Simulation summary

HSE06 + SOC run on trigonal Ca4Ta2O9 in P-3c1, no. 165, holes (remark: The holes are so heavy that they may hop rather than move in bands, which the calculation assumes) finished: S (300 K, doping 1e+18 cm⁻³) = 818 μV/K, S (300 K, doping 1e+19 cm⁻³) = 620 μV/K, S (300 K, doping 1e+20 cm⁻³) = 421 μV/K, S (300 K, doping 1e+21 cm⁻³) = 219 μV/K
HSE06 + SOC run on Cs2Li2GeO4 in P-1, holes (remark: The holes are so heavy that they may hop rather than move in bands, which the calculation assumes) finished: S (300 K, doping 1e+18 cm⁻³) = 703 μV/K, S (300 K, doping 1e+19 cm⁻³) = 505 μV/K, S (300 K, doping 1e+20 cm⁻³) = 308 μV/K, S (300 K, doping 1e+21 cm⁻³) = 123 μV/K
r2SCAN + SOC run on Ba4ZrTi3O12 in I4mm, electrons finished: S (300 K, doping 1e+18 cm⁻³) = -520 μV/K, S (300 K, doping 1e+19 cm⁻³) = -324 μV/K, S (300 K, doping 1e+20 cm⁻³) = -148 μV/K, S (300 K, doping 1e+21 cm⁻³) = -50 μV/K
HSE06 run on rhombohedral LiDyS2 in R-3m, no. 166, n-type conduction finished: S (300 K, doping 1e+18 cm⁻³) = -508 μV/K, S (300 K, doping 1e+19 cm⁻³) = -312 μV/K, S (300 K, doping 1e+20 cm⁻³) = -134 μV/K, S (300 K, doping 1e+21 cm⁻³) = -35 μV/K